{"compound": "LaZnSi2", "space_group": "P2_1/m", "method": "DFT-HSE06", "calculated band gap [eV]": 0.0}
{"compound": "Fe5Al3", "space_group": "Cmmm", "method": "DFT-PBEsol", "remark": "doubtful", "k (589 nm)": 3.569, "k (193 nm)": 1.973}